{"formula": "vacuum-separated HfO2 (111) slab containing 3 cation layers and constructed from the monoclinic structure (space group P21/c)", "case": "each face losing 4 O per 49 Å² and gaining 2 F for every O lost", "xc": "r2SCAN+rVV10", "remark": "not checked against measurements", "surface stress component parallel to the 7.26 Å lattice vector (positive = tensile) [N/m]": -0.03, "surface stress f_⊥ (perpendicular to the 7.26 Å cell edge, positive for tension) [N/m]": 1.49, "magnitude of the surface shear stress along the 7.26 Å cell edge [N/m]": 0.95}